Calculated properties

At the r2SCAN level, IrInGe [P4/nmm] shows a resistivity times mean free path along worst axis of 13.8 ×10⁻¹⁶ Ω m². According to r2SCAN, Na5O6W [C2/m] has a resistivity times mean free path along worst axis of 412 ×10⁻¹⁶ Ω m² and a spin polarisation of current of -100 %.